DFT results

When rhombohedral Sc2AlB2N5 (R3m, no. 160) (at a pressure of 1.5 GPa) is calculated with optB88-vdW, the average DOS within approximately ±0.2 eV of the Fermi level is 0.430 states/eV per atom.